First-principles data

amorphous SiO2 surface bearing 4.1 OH groups per nm², RuO4 adsorbed on a full inhibitor layer of pivalic acid (bound by tBuCOOH + OH* → C5H9O2* + H2O; 2.8 per nm²), less one molecule per cell,, simulation cell cross-section 1.45 nm² by r²SCAN+rVV10 (remark: not checked against measurements; one patch of a glass that a learned potential made; the slab has a lower form) => molecular adsorption energy (negative if bound) -0.56 eV